According to r²SCAN+rVV10, Ti2AlN (0001) on an AgScO2 (0001) substrate has a shortest distance across of 2.64 Å and an interface dipole of 1.15 eV.

At the r²SCAN+rVV10 level, Fm-3m ZrB12(110) on Fd-3m La2Zr2O7(110) shows a shortest distance across of 1.37 Å and an interface dipole of 1.21 eV.

At the r²SCAN level, Ge on (111) Si with S substitution for either Ge or Si at the interface (areal density 1.95 × 10¹⁴ cm⁻²) shows an energy relative to the main interface site (in place of Ge, in the interior of Ge) of 0.49 eV.

At the r²SCAN level, a-B2Sr2O5/4H-SiC (remark: a learned potential made the glass) shows an insulator density of 3.361 g/cm³ and an insulator's optical permittivity of 2.553.

At the r²SCAN+rVV10 level, Pt2B (0001) on an YScO3 (001) substrate shows a shortest distance across of 2.07 Å and an interface dipole of 1.74 eV.

According to r²SCAN with HSE06 band edges, a HfSi2/Si (110) Schottky junction, with As segregated at the interface (remark: this method failed its lab check) has an electron barrier of 0.35 eV and a hole barrier of 0.77 eV.

According to r²SCAN+rVV10, Y3Ge4 (001) on a Nb2O5 (100) substrate (remark: this method failed a lab check: work of separation) has a work of separation of 1.76 J/m².

According to r²SCAN with HSE06 band edges, an Ir/diamond (001) Schottky junction (remark: this method failed its lab check) has an electron barrier of 4.39 eV and a hole barrier of 0.91 eV.